Simulation summary

Calculations on Au1 H5 Rb2 [No. 107] (+2.4% (001) biaxial strain) with HSE06 yield a computed smallest valence-to-conduction band gap at the same k-point of 2.615 eV, a ΔE vs. the undeformed cell of 1.541 meV atom⁻¹ and an average in-plane normal stress (+ tensile, − compressive) of 0.499 GPa.
Calculations on Cd1 Mg2 Se4 Zn1 [No. 115] (-1% (110) biaxial strain) with r2SCANh yield a computed smallest valence-to-conduction band gap at the same k-point of 2.767 eV.